Br5InMnSr (space group C2/c) by HSE06 hybrid DFT -> computed band gap 4.24 eV
In3IrNb12 (space group Pmmm) by r2SCAN meta-GGA -> computed band gap 0.00 eV
CoIrSn4 (space group P4/mmm) by r2SCAN meta-GGA -> computed band gap 0.00 eV
Ca3CoN3 (space group P6_3/m) by HSE06 hybrid DFT -> computed band gap 2.05 eV
BrCl2Ru (space group Ama2) by HSE06 hybrid DFT -> computed band gap 0.00 eV
Eu(OH)I (space group C2/m) by HSE06 hybrid DFT -> computed band gap 2.68 eV
Cs3HfS8Y3 (space group R-3m) by HSE06 hybrid DFT -> computed band gap 2.80 eV
CaPd9Sr2 (space group R-3m) by r2SCAN meta-GGA -> computed band gap 0.00 eV